We ran r2SCAN on HSE06 geometries on the yttrium–nitrogen complex (Y(Al)–Nᵢ) in AlN (aluminium nitride) (charge +1, spin 1, about C1 symmetry, nucleus: N with 4 Al at 1.85 to 1.91 Å, 3.61 Å from the atom with the most spin) and found that its e²Qq/h (¹⁴N) is -0.46 MHz and its site spin magnetisation (Voronoi-cell integration) is 0.037 electrons.